DFT results

crystal; space group; system; method; remark; result
Cs2PdF4; I4/mmm; on the lattice of Cs2CuF4; GGA-PBEsol; -; density of states within about 0.2 eV of the Fermi energy 0.259 states/eV per atom
BaSnO2Se; P4/mmm; -; GGA-PBEsol; doubtful; density of states within about 0.2 eV of the Fermi energy 0.149 states/eV per atom
Zr3Se2Te4; P3m1; -; PBE+D3(BJ); -; density of states within about 0.2 eV of the Fermi energy 0.287 states/eV per atom
Pt2Al; P-3m1; on the lattice of Ni2Al; r2SCAN+rVV10; doubtful: a control may not isolate what it is meant to, or may not be quite as described; density of states within about 0.2 eV of the Fermi energy 0.300 states/eV per atom
ordered HgS0.5Se0.5; Pmm2; on the lattice of Pb2SSe; GGA-PBEsol; doubtful; density of states within about 0.2 eV of the Fermi energy 0.178 states/eV per atom
In2NAs; P3m1; -; SCAN; -; density of states within about 0.2 eV of the Fermi energy 0.174 states/eV per atom
HfZr2TiN4; P4mm; -; BLYP; -; density of states within about 0.2 eV of the Fermi energy 0.388 states/eV per atom
ordered PtGe0.5Si0.5; Pmn21; +3% biaxial strain in the (001) plane, other dimensions held; GGA-PBE; -; "density of states within about 0.2 eV of the Fermi energy 0.273 states/eV per atom; strain energy 27.52 meV per atom; avg. in-plane stress (+ = tension) 8.452 GPa"
PbSi4CGe4; R3m; -; r2SCAN+rVV10; -; density of states within about 0.2 eV of the Fermi energy 0.217 states/eV per atom
Zr6FeTe2; P-62m; -3% biaxial strain in the (0001) plane; GGA-PBE; -; "density of states within about 0.2 eV of the Fermi energy 1.058 states/eV per atom; strain energy 24.86 meV per atom; avg. in-plane stress (+ = tension) -5.912 GPa"
ordered PdGe0.5Si0.5; Pmc21; -3% biaxial strain in the (001) plane; GGA-PBEsol; -; "density of states within about 0.2 eV of the Fermi energy 0.235 states/eV per atom; strain energy 17.80 meV per atom; avg. in-plane stress (+ = tension) -6.173 GPa"
Nb4Se3; R-3m; on the lattice of Bi4Se3; GGA-PBE; -; density of states within about 0.2 eV of the Fermi energy 0.513 states/eV per atom